[r2SCAN] CsC8 (P6/mmm, No. 191): reflectivity for light of wavelength 450 nm = 5 %, reflectivity for light of wavelength 550 nm = 34 %, reflectivity for light of wavelength 633 nm = 53 %, reflectivity for light of wavelength 650 nm = 54 %
[r2SCAN] ZrAgZn2 (Cmcm): reflectivity for light of wavelength 450 nm = 53 %, reflectivity for light of wavelength 550 nm = 55 %, reflectivity for light of wavelength 633 nm = 55 %, reflectivity for light of wavelength 650 nm = 55 %
[r2SCAN] Sc6Pd5Ge (P2/m, No. 10): reflectivity for light of wavelength 450 nm = 26 %, reflectivity for light of wavelength 550 nm = 36 %, reflectivity for light of wavelength 633 nm = 53 %, reflectivity for light of wavelength 650 nm = 55 %
[r²SCAN+rVV10] Ti3TaSe8 (R-3m, No. 166): reflectivity for light of wavelength 450 nm = 24 %, reflectivity for light of wavelength 550 nm = 29 %, reflectivity for light of wavelength 633 nm = 45 %, reflectivity for light of wavelength 650 nm = 46 %
[r2SCAN] Zr5CN4 (R-3m): reflectivity for light of wavelength 450 nm = 24 %, reflectivity for light of wavelength 550 nm = 74 %, reflectivity for light of wavelength 633 nm = 91 %, reflectivity for light of wavelength 650 nm = 91 %
[r2SCAN] In4Sn (C2/m, No. 12): reflectivity for light of wavelength 450 nm = 87 %, reflectivity for light of wavelength 550 nm = 87 %, reflectivity for light of wavelength 633 nm = 86 %, reflectivity for light of wavelength 650 nm = 86 %
[r2SCAN] SrRh3Cu2 (P6/mmm, No. 191): reflectivity for light of wavelength 450 nm = 60 %, reflectivity for light of wavelength 550 nm = 67 %, reflectivity for light of wavelength 633 nm = 69 %, reflectivity for light of wavelength 650 nm = 69 %
[r2SCAN] CaIrPt (Imma, No. 74): reflectivity for light of wavelength 450 nm = 64 %, reflectivity for light of wavelength 550 nm = 63 %, reflectivity for light of wavelength 633 nm = 69 %, reflectivity for light of wavelength 650 nm = 69 %
[r2SCAN] Sr2CuAu4Ge3 (P-4m2, No. 115): reflectivity for light of wavelength 450 nm = 58 %, reflectivity for light of wavelength 550 nm = 55 %, reflectivity for light of wavelength 633 nm = 53 %, reflectivity for light of wavelength 650 nm = 53 %
[r²SCAN+rVV10] Ba3PdP4 (Immm, No. 71): reflectivity for light of wavelength 450 nm = 31 %, reflectivity for light of wavelength 550 nm = 32 %, reflectivity for light of wavelength 633 nm = 36 %, reflectivity for light of wavelength 650 nm = 37 %
[r2SCAN] ZrPdCuIn (F-43m): reflectivity for light of wavelength 450 nm = 39 %, reflectivity for light of wavelength 550 nm = 39 %, reflectivity for light of wavelength 633 nm = 48 %, reflectivity for light of wavelength 650 nm = 50 %
[r2SCAN] La3Rh2(CN)2N (I4/mmm, No. 139): reflectivity for light of wavelength 450 nm = 36 %, reflectivity for light of wavelength 550 nm = 33 %, reflectivity for light of wavelength 633 nm = 30 %, reflectivity for light of wavelength 650 nm = 29 %